Task: estimate the PBEsol result for ZnCdHfO₄ in No. 38.
Answer: maximum zone-centre phonon frequency ω_max of the modelled cell 712.3 cm^-1

Task: estimate the PET-OMat-S (machine-learned potential) result for In₂GaSb₃ in No. 156.
Answer: volume 34.4 Å³ per atom

Q: What does PBEsol give for WSi₃C₄ in No. 38 (-4.5% biaxial strain in (001), no Poisson relaxation)?
A: The density of states N(E) averaged over approximately EF ± 0.2 eV is 0.312 states/eV per atom, the strain-induced change in total energy is 72.22 meV per atom and the average in-plane normal stress (+ tensile, − compressive) is -25.81 GPa.

Task: estimate the PBEsol result for CaLa₂AlO in No. 123.
Answer: lowest optical phonon frequency at Γ (imaginary shown as negative) 78.90 cm^-1, e-ph resistivity at room temperature (I ∥ ab) 28.93 micro-ohm cm, phonon-induced electrical resistivity in the c direction at room temperature 38.48 micro-ohm cm, electron-phonon coupling strength λ 0.256 and electronic MFP λe (T = 300 K) 8.043 nm

Q: What does MACE-MPA-0 (machine-learned potential) give for RbScSnBr6 in P312?
A: The volume is 41.6 Å³ per atom.

Task: estimate the vdW-DF result for MgTe (magnesium telluride) in No. 166 (+1% [112̄0] uniaxial strain) (remark: without LO-TO splitting).
Answer: highest phonon wavenumber at q = 0 (without LO–TO splitting) 241 cm^-1

Task: estimate the BEEF-vdW result for NaGaTe₂ in No. 164.
Answer: volume 28.7 Å³ per atom

Task: estimate the PET-OMat-S (machine-learned potential) result for ZrPtCoZn in No. 119.
Answer: lowest optical phonon frequency at Γ (imaginary shown as negative) 129.8 cm^-1

Task: estimate the r2SCAN+D3(BJ) result for TiSnPtS₆ in No. 156 (lattice parameters set to HfSnPtS₆ values).
Answer: calculated direct band gap 0.596 eV

Task: estimate the AM05+U result for PbZn₃Te₄ in No. 215.
Answer: lowest optical phonon frequency at Γ (imaginary shown as negative) 32.72 cm^-1

Q: What does r2SCAN+D3(BJ) give for BiPTe₂I₂ in No. 6?
A: The calculated density is 5.882 g/cm^3, the mean NN distance is 2.856 Å, the a is 6.905 Å, the unit-cell parameter b is 4.132 Å, the c-axis lattice parameter is 7.416 Å and the β (conventional cell) is 92.24 degrees.

Task: estimate the DD-RSH-CAM result for Na₂LaTlI₆ in No. 146 (under an applied pressure of 3 GPa).
Answer: calculated direct band gap 4.402 eV

Task: estimate the PBEsol result for TiV₅Sb₂ in No. 115.
Answer: volume 14.9 Å³ per atom

Q: What does PBEsol give for La₂Pd₂GeAs in No. 187 (under an applied pressure of 1 GPa) (remark: without LO-TO splitting)?
A: The highest phonon wavenumber at q = 0 (without LO–TO splitting) is 219 cm^-1.

Task: estimate the HSE06 result for LaPt₂Al in No. 166.
Answer: compression modulus 108 GPa

Q: What does HSE06 give for BaCaZnTe₃ in No. 63?
A: The calculated direct band gap is 2.329 eV.